Calculated properties

alpha-ThSi2-type Ge$_{2}$La was studied in r2SCAN, where its ρ × λ (worst axis) equals 20.7 ×10⁻¹⁶ Ω m². tetragonal Sc$_{2}$FeZn intermetallic (P4/mmm) was studied in r2SCAN, where its NN Sc–Fe separation equals 2.80 Å and its NN Sc–Zn separation equals 2.89 Å. orthorhombic SrFePdAl$_{5}$ intermetallic (Imm2) was studied in r2SCAN, where its computed energy gap equals 0.0 eV. Within r²SCAN+rVV10, orthorhombic Cl$_{3}$IK$_{2}$Pd (Amm2) is found to have a number of electrons in occupied 3p states per K atom of 6.0, a K 3p-band center vs. VBM (occupied states) of -12.84 eV, a number of electrons in occupied 4d states per Pd atom of 8.9, a Pd 4d-band center vs. VBM (occupied states) of -2.07 eV, a number of electrons in occupied 5p states per I atom of 5.3 and an I 5p-band center vs. VBM (occupied states) of -1.64 eV. Within r2SCAN, tetragonal Ca$_{5}$ZnIn$_{4}$ intermetallic (P4/mmm) is found to have an average Ca Bader charge of 1.30 e, an average Zn Bader charge of -1.30 e and an average In Bader charge of -1.31 e. triclinic C$_{17}$H$_{19}$IrOS (P-1) was studied in HSE06, where its computed energy gap equals 2.9 eV. Within r²SCAN shifted to the HSE06 gap, monoclinic barium mercury fluoride BaHgF$_{4}$ (C2/c) is found to have a refractive index at 589 nm nearly normal to the ab plane of 1.58, a refractive index n along [010] at λ = 589 nm of 1.61 and a refractive index for 589 nm light polarised at an angle of 8° to the a-axis of 1.63. Within r2SCAN, PtRuO4 (P21/c) is found to have a Ru spin moment magnitude (with SOC) of 0.90 μ_B. Within r2SCAN, Ba8Zn2Ga (C2/m) is found to have a Fermi-level DOS projected onto Ba 5d orbitals (per eV per Ba atom) of 0.90, a Fermi-level DOS projected onto Zn 3d orbitals (per eV per Zn atom) of 0.004, a Fermi-level DOS projected onto Ga 4s orbitals (per eV per Ga atom) of 0.024 and a Fermi-level DOS projected onto Ga 4p orbitals (per eV per Ga atom) of 0.84. Within r2SCAN, tetragonal La$_{2}$MgIn$_{8}$ intermetallic (P4/mmm) is found to have a number of electrons in occupied 5p states per In atom of 1.9 and a normalized first moment of the occupied In 5p projected density of states about E$_{F}$ of -2.60 eV. Within r²SCAN+rVV10, triclinic Ag$_{3}$Br$_{2}$Cl$_{2}$ (P-1) is found to have an absorptive part of the interband relative permittivity at 0.5 eV of 22, an absorptive part of the interband relative permittivity at 0.75 eV of 24, an absorptive part of the interband relative permittivity at 1 eV of 6.6, an absorptive part of the interband relative permittivity at 1.25 eV of 0.98, an absorptive part of the interband relative permittivity at 1.5 eV of 0.83 and an absorptive part of the interband relative permittivity at 2 eV of 0.25. Within r²SCAN+rVV10, (NH4)(N3O4) (P21/c) is found to have a conduction-band density-of-states effective mass of 4.5 m_e, an electron effective density of states (Nc) at 300 K of 2.4e+20 per cm³, an energy of the next conduction band above the lowest one of 0.00 eV, an effective mass of holes of 11 m_e, a m$_{h}$* (DOS) of 9.3 m_e and a N$_{V}$ (300 K) of 7.1e+20 per cm³. monoclinic CaFeAl$_{11}$ intermetallic (C2/m) was studied in r2SCAN, where its E$_{form}$ equals -0.1 eV per atom. Within HSE06, orthorhombic francium platinum oxide Fr$_{3}$Pt$_{2}$O$_{4}$ (Cmcm) is found to have a magnitude of the largest Pt magnetic moment within atomic spheres of 0.29 μ_B and a magnitude of the largest O magnetic moment within atomic spheres of 0.18 μ_B. Within HSE06, cubic rubidium magnesium manganese oxide RbMg$_{4}$Mn$_{6}$O$_{15}$ (Im-3m) is found to have a magnitude of the largest Mn magnetic moment within atomic spheres of 3.09 μ_B. tetragonal sodium strontium vanadium oxide Na$_{2}$SrV$_{4}$O$_{12}$ (P4/nbm) was studied in r²SCAN + SOC, where its spin-splitting energy ΔE (VB) equals 0.00 meV, its valence-band spin-splitting coefficient α equals 0.00 eV Å, its conduction-electron spin splitting equals 0.00 meV and its spin-splitting coefficient α$_{CB}$ equals 0.00 eV Å.